First-principles data

compound & symmetry & system & functional & remark & zero-phonon line (ZPL) for electron capture at q = +2 [eV] & lattice reorganization energy λ (e⁻ capture, initial q = +2) [eV] & average phonon energy for electron capture in charge state +2 [meV] & lower bound on the Huang–Rhys factor S for electron capture in charge state +2 & classical barrier for electron capture by multiphonon emission at a center of charge +2 [eV] & vertical emission energy for radiative electron capture by the +2 state [eV] \\
\hline
Sr$_4$BiI$_5$ & C2/m & Bi vacancy defect & r2SCAN+rVV10 with HSE06 band edges & further charges may be stable & 1.66 & 0.45 & 11 & 40.2 & 0.81 & 1.21 \\